TiNb6Rh [Cmmm] by r²SCAN → average Bader volume per Ti atom 11.6 Å^3, average Bader volume per Nb atom 17.4 Å^3, average Bader volume per Rh atom 21.3 Å^3
Sc8CN3S3 [R-3m, #166] by r²SCAN → average Bader volume per Sc atom 11.3 Å^3, average Bader volume per C atom 17.0 Å^3, average Bader volume per N atom 16.1 Å^3, average Bader volume per S atom 23.4 Å^3
Sc2CS [P63/mmc] by r²SCAN → formation energy -1.54 eV/atom
Sr2Ag2In [C2/c, #15] by r²SCAN → DOS at the Fermi level 0.62 per eV per atom
FeNi6Cu [P4/mmm, #123] by r²SCAN (remark: metallic, and in good metals electrons carry most of the heat) → Pugh's ratio B/G 2.18, P-wave velocity VP 6.08 km/s, transverse sound velocity 3.24 km/s, average sound velocity 3.62 km/s, Debye temperature 489 K, minimum lattice thermal conductivity 1.4 W/(m·K)
Co2PtSe4 [Fd-3m, #227] by r²SCAN → average Bader volume per Co atom 10.4 Å^3, average Bader volume per Pt atom 23.4 Å^3, average Bader volume per Se atom 20.5 Å^3
Fe2RhIr9 [P4/mmm] by r²SCAN → average Bader volume per Fe atom 9.0 Å^3, average Bader volume per Rh atom 12.5 Å^3, average Bader volume per Ir atom 15.1 Å^3
Pb3O(BO3)F [Pbcm, #57] by r2SCAN+rVV10 shifted to the HSE06 gap → long-wavelength limit of the optical refractive index n∞ 2.14, clamped-ion dielectric permittivity ε(∞) 4.57, real part of the complex refractive index at 589 nm 2.22, birefringence Δn at long wavelengths 0.071, birefringence at 589 nm 0.077, Abbe coefficient 19
Sr2IrPtZn6 [Fm-3m] by r²SCAN → imaginary part of the interband dielectric function at 0.5 eV 3.6, imaginary part of the interband dielectric function at 0.75 eV 2.9, imaginary part of the interband dielectric function at 1 eV 4.0, imaginary part of the interband dielectric function at 1.25 eV 4.6, imaginary part of the interband dielectric function at 1.5 eV 5.1, imaginary part of the interband dielectric function at 2 eV 6.9
Sr5Ga2Sn [I4/mcm, #140] by r²SCAN → average Bader volume per Sr atom 25.0 Å^3, average Bader volume per Ga atom 44.4 Å^3, average Bader volume per Sn atom 73.2 Å^3
VCr3Al [Cm, #8] by r²SCAN (remark: metallic, and in good metals electrons carry most of the heat) → Pugh's ratio B/G 1.13, P-wave velocity VP 6.56 km/s, transverse sound velocity 4.18 km/s, average sound velocity 4.60 km/s, Debye temperature 576 K, minimum lattice thermal conductivity 1.5 W/(m·K)
Sr2RhPd3Ga4 [P-4m2, #115] by r²SCAN → average Bader volume per Sr atom 18.2 Å^3, average Bader volume per Rh atom 21.9 Å^3, average Bader volume per Pd atom 23.3 Å^3, average Bader volume per Ga atom 16.9 Å^3
Pu7SiCl12 [R-3, #148] by r2SCAN+U → magnetisation μ0M 0.72 T, spin polarisation at the Fermi level 100 %
InSbSe3 [Pnma, #62] by r2SCAN+rVV10 → modulus of rigidity (G) 14.3 GPa, Young's modulus E 37.1 GPa, ν 0.30, mass density 5.80 g/cm^3, modulus of hydrostatic compression 28.2 GPa, universal anisotropy index A^U 1.4 [experimental value: InSbSe3 (α, orthorhombic): density = 6.11 g/cm³ (calculated from lattice parameters)]
CdH2I2 [I4/mcm] by r2SCAN+rVV10 → electric field gradient (EFG) Vzz at iodine nuclei -39.7 ×10²¹ V/m², asymmetry parameter of the electric field gradient at I 0.10, absolute value of the nuclear quadrupole coupling constant of iodine 661 MHz, maximum iodine nuclear quadrupole resonance (NQR) frequency 198 MHz
CsCuS6 [P-1, #2] by r2SCAN+rVV10 → average partial charge on cesium by Bader partitioning 0.84 e, average partial charge on copper by Bader partitioning 0.50 e, average partial charge on sulfur by Bader partitioning -0.22 e